First-principles data

formula, theory, remark, result
single-layer PdS2 on an IrO2 (110) electrode, r2SCAN+rVV10, the sheet didn't stay whole, unrelaxed work of separation 0.884 J/m²; spacing 1.815 Å; work function of the contact 5.977 eV; change of vacuum level on adding the sheet -0.822 eV
ZrAl3 (101) (I4/mmm)/InAs (110) (F-43m) stack, r2SCAN+rVV10, -, shortest distance across 2.41 Å; interface dipole 0.07 eV